DFT results

## Mg$_{6}$MnGa$_{2}$ (10$\bar{1}$0) surface (P$\bar{6}$2m), 20.8 Å thick layer
MS1 results
remark: not the ground state
density of states within about 0.2 eV of the Fermi level: 0.520 states/eV per atom
spin polarisation near the Fermi level: -25.51 %
largest spin moment on one atom: 3.979 μB